First-principles data

monoclinic La₂PtSi₂ (C2/m) | GGA-PBEsol (remark: without LO-TO splitting) | highest-frequency Γ mode without LO–TO splitting 404 cm-1
orthorhombic TiSiC₂ (Pmc2₁), (010)-oriented surface, t_film = 11.9 Å | r²SCAN | CBM depth below vacuum 3.28 eV
hexagonal BaAu₃Ga₂ (P6/mmm) | WC | calculated band gap 0.00 eV
W3P2N (R32) | GGA-PBEsol | atomic volume 13.0 Å3/atom